DFT results

| Crystal | Case | Functional | Remark | Result |
|---|---|---|---|---|
| aqueous-phase scission of the indium–arsenic bond in In(OH)2(H2O)-AsH2 (a molecular model for InAs) by H2SO4 | reactants plus 3 explicit H2O, preformed etchant complex conc. 1 M, incoming group attaches to the metal first | ωB97M-V/SMD//B3LYP-D4 | this method missed its lab check; includes the metal's uptake of water; the metal may hold too few waters | Gibbs energy of the reactant complex relative to the separated reactants (25 °C) -89.3 kJ/mol; Gibbs energy of the first intermediate relative to the separated reactants (with the bond whole and a new group other than water on the metal, 25 °C) -99.2 kJ/mol; Gibbs energy of the second transition state relative to the separated reactants (2 H transfers, 25 °C) -4.6 kJ/mol; Gibbs energy of the second intermediate relative to the separated reactants (with the bond whole and a new group other than water on the metal, 25 °C) -61.8 kJ/mol; Gibbs energy of the third transition state relative to the separated reactants (In-O forms, 25 °C) -49.6 kJ/mol; Gibbs energy of the third intermediate relative to the separated reactants (with the bond whole and a new group other than water on the metal, 25 °C) -56.3 kJ/mol |
| aqueous-phase attack of the HF2⁻ ion that cleaves the Si–N bond of SiF3-NH2 (a cluster representing silicon nitride) | associative pathway, 3 additional explicit waters, etchant concentration 1 mol/L | ωB97M-V/SMD//B3LYP-D4 | this method missed its lab check | Gibbs energy of the reactant complex relative to the separated reactants (25 °C) 28.3 kJ/mol; Gibbs energy of the first intermediate relative to the separated reactants (adduct, 25 °C) -21.4 kJ/mol; Gibbs energy of the second transition state relative to the separated reactants (2 H transfers, 25 °C) -9.0 kJ/mol; Gibbs energy of the second intermediate relative to the separated reactants (adduct, 25 °C) -45.8 kJ/mol; Gibbs energy of the third transition state relative to the separated reactants (Si-O forms, 25 °C) -35.4 kJ/mol; Gibbs energy of the third intermediate relative to the separated reactants (adduct, 25 °C) -81.0 kJ/mol |
| the aqueous cleavage of the Si-O bond of Si(OH)F2-OH by F⁻ | 3 further explicit waters, etchant at 1 mol/L, associative path | DLPNO-CCSD(T)/CBS//B3LYP-D4 plus ωB97M-V/SMD solvation | this method missed its lab check | Gibbs energy of the reactant complex relative to the separated reactants (25 °C) 8.8 kJ/mol; Gibbs energy of the first transition state relative to the separated reactants (Si-F forms, 25 °C) 20.9 kJ/mol; Gibbs energy of the first intermediate relative to the separated reactants (adduct, 25 °C) -13.8 kJ/mol; Gibbs energy of the second transition state relative to the separated reactants (Si-O forms, 25 °C) 28.8 kJ/mol; Gibbs energy of the second intermediate relative to the separated reactants (adduct, 25 °C) 28.6 kJ/mol; Gibbs energy of the third transition state relative to the separated reactants (2 H transfers, 25 °C) 67.4 kJ/mol |
| the aqueous cleavage of the Sn-O bond of Sn(OH)3-OSn(OH)3 (a cluster model of SnO2) by acid hydrolysis with H3O⁺ | 4 further explicit waters, etchant at 1 mol/L, hydrolysis | LC-ωPBE-D3(BJ)/SMD//B3LYP-D4 | this method missed its lab check; includes the metal's uptake of water; the metal may hold too few waters; forms with a further bridge, which can be much lower, were left out | Gibbs energy of the reactant complex relative to the separated reactants (25 °C) -77.5 kJ/mol; Gibbs energy of the transition state relative to the separated reactants (Sn-O breaks, 25 °C) -32.6 kJ/mol; Gibbs energy of the product complex relative to the separated reactants (25 °C) -66.9 kJ/mol |